When a vacancy–Si defect pair (Vac(N)–Si(Al)) in aluminium nitride (charge +1, spin 1/2, about Cs symmetry, nucleus: Al with 3 N at 1.87 to 1.89 Å, 3.2 Å from the atom with the most spin) is calculated with PBEsol on HSE06 geometries (remark: the isotropic part lacks core polarization), the isotropic ²⁷Al hyperfine coupling a is 73.0 MHz and the axial ²⁷Al hyperfine coupling b (A∥ = a + 2b) is 7.38 MHz.